First-principles data

With DFT-r2SCAN, we obtain for an O atom (bonded to 1 In, 1 Ga and 2 Zn at 1.89 to 2.30 Å) in amorphous InGaZnO4 (defect-free, quenched sample 3) (remark: such values missed their lab check; a learned potential made the glass) a ¹⁷O quadrupolar coupling constant C_Q of 3.03 MHz and a quadrupole asymmetry parameter η of 0.27.